Computed values

We ran r²SCAN on HSE06 geometries on the complex formed by hafnium replacing zirconium and lanthanum replacing zirconium in monoclinic zirconium oxide (charge 0, spin 1/2, about C1 symmetry, nucleus: Zr with 7 O at 2.03 to 2.33 Å, 3.9 Å from the atom with the most spin) (remark: a lower, rearranged state exists; the isotropic part is numerically unsure by about 3 MHz; the isotropic part lacks core polarization; in a test radical the isotropic part was over 25% off the all-electron value) and found that its ⁹¹Zr isotropic hyperfine coupling constant is -3.34 MHz.